Calculated properties

At the DFT-r2SCAN level, Co4Ir (I4/m) (remark: doubtful: it includes the strain energy of another functional's geometry) shows a ΔEf of 0.04 eV atom⁻¹. According to DFT-PBEsol, O8Pt4Sr (R-3m) (remark: doubtful: the cells may be in different spin or electronic states, so their differences needn't come from the stated change) has a ΔEf of -0.81 eV atom⁻¹.